Calculated properties

gaseous AlCl(OEt)⁻, singlet, anion of: chloro(ethoxo)aluminium by ωB97X-D3(BJ) -> Al-Cl internuclear distance 2.338 Å, Al-O internuclear distance 1.766 Å, Cl-Al-O bond angle 99 °
Ge, substitutional Mo impurity by r2SCAN with HSE06 band edges (remark: a charge may not be stable; a further charge may be stable; this method missed its lab check) -> max. stable charge state q 0.00 e, q_min (lowest stable charge state) -1 e
surface reaction SiCl2_ads → SiCl_ads + Cl_ads on NiSi(111), Ni/Si termination by RPBE//rev-vdW-DF2 (remark: not checked against measurements) -> ΔE_rxn (species adsorbed separately) -0.78 eV
intermediate 1 for Si-N scission in Si(NH2)2F-NH2 (Si3N4 cluster model) by aqueous HF2⁻, 3 further explicit waters, etchant at 1 mol/L, associative path; at this point: adduct by ωB97M-V/SMD//B3LYP-D4 -> WBI(Si–N_leaving) 0.77, IAO partial charge of the central Si 1.86 e, IAO charge q(N) of the leaving atom -1.01 e